Calculated properties

CoPd [R-3m], (11-20) surface, 6.6 Å film by PET-OMat-S (machine-learned potential) → surface formation energy 1.69 J/m2
W3Ge2Si4 (010) [C2/m], d_slab = 9.2 Å by DFT-PBE → surface formation energy 2.01 J/m2
HfZr2CN2 (010) [Imm2], d_slab = 6.9 Å by DFT-PBE (remark: doubtful: it includes the strain energy of another functional's geometry) → surface formation energy 1.48 J/m2
C49 TiSi2 (001), d_slab = 8.9 Å by SCAN (remark: doubtful: it includes the strain energy of another functional's geometry) → surface formation energy 1.73 J/m2